Crystal	Symmetry	Case	Functional	Remark	Theoretical electronic band gap [eV]
BaAlAsPO8	P3m1	+1.8% shear strain between [1-100] and [0001]	r²SCAN+D4	-	0.0
MgMoN$_2$	P6$_3$mc	-	PBEsol	doubtful: the gap is so narrow that the bands may be crossed or inverted	0.1